{"formula": "the reaction AlH(CH3)2Cl* → AlH(CH3)2* + Cl* on Al-terminated RuAl(100)", "xc": "harmonic transition-state theory on r²SCAN+rVV10//rev-vdW-DF2", "remark": "the same calculation in rev-vdW-DF2 missed its lab check on barriers", "log10 of the forward rate constant in s⁻¹ (200 °C)": 10.8, "log10 of the forward rate constant in s⁻¹ (300 °C)": 11.2, "log10 of the forward rate constant in s⁻¹ (400 °C)": 11.4, "log10 of the backward rate constant in s⁻¹ (300 °C, per site at unit coverages)": 11.3}
{"formula": "gaseous SiCl2", "case": "name: silicon dichloride", "xc": "ωB97M-V without VV10//ωB97X-D3(BJ)", "dipole moment [D]": 1.05, "mean static electronic polarizability [Å³]": 8.63}
{"formula": "InGaZnO4 with an amorphous structure", "case": "O atom (bonded to 1 In, 2 Ga and 1 Zn; 2.63 Å from the defect) at interstitial H (charge -1; as H on metal; nearest metals Zn at 1.8 Å, In at 2.0 Å, Ga at 2.8 Å, Ga at 3.1 Å and In at 3.2 Å)", "xc": "HSE06 on r²SCAN geometries", "remark": "such values missed their lab check; a learned potential made the glass; usually not the lowest form at this charge; the sign means little, as η is near 1", "quadrupole coupling C_Q of ¹⁷O [MHz]": -3.20}
{"formula": "bare monoclinic HfO2(001)", "case": "O atom (bonded to Mo, and to Hf of the surface) of intact adsorbed MoO2Cl2, coverage 0.95 per nm²", "xc": "r²SCAN+rVV10", "remark": "the surface is metastable, as it has a lower form; partly dissociated, with a bond stretched by over 18%; at best metastable, as a reacted form is lower; a bond of the surface opens", "bond length O-Mo [Å]": 1.82, "bond length O-Hf (to the surface) [Å]": 2.03, "height above the adsorbate-free surface's top heavy atom [Å]": 0.7}